HSE06 on r2SCAN geometries run on low-density a-InGaZnO4 (ρ = 4.75 g/cm³), O atom (bonded to 1 In and 3 Zn; 3.64 Å from the defect) at an O vacancy holding one H (charge -1; as H on metal; the missing O was bonded to 2 In, 1 Ga and 1 Zn; nearest metals Zn at 2.1 Å, Ga at 2.2 Å, In at 2.6 Å, Ga at 3.2 Å and In at 3.2 Å) (remark: such values missed their lab check; a learned potential made the glass; it may ionize in a larger cell; metals trap two of the electrons, and in HSE06 such forms are almost never as stable as charge +1; includes a lasting rearrangement of the glass) finished: quadrupole coupling C_Q of ¹⁷O = -1.59 MHz
r2SCAN+rVV10 run on OH-terminated α-cristobalite SiO2(101) (4.9 single silanols/nm²), etch step (*O)3Si(OH) + HCl(g) → (*O)2SiCl(OH) + *OH (HCl breaking the Si-O back bond), in-plane supercell area: 1.63 nm2 finished: Si-Cl distance at the transition state (a bond that the reaction forms) = 2.22 Å, O-H distance at the transition state (a bond that the reaction forms) = 0.98 Å, Cl-H distance at the transition state (a bond that the reaction breaks) = 2.13 Å, Si-O distance at the transition state (a bond that the reaction breaks) = 1.97 Å, lower bound on the transition state's imaginary frequency = 33 cm-1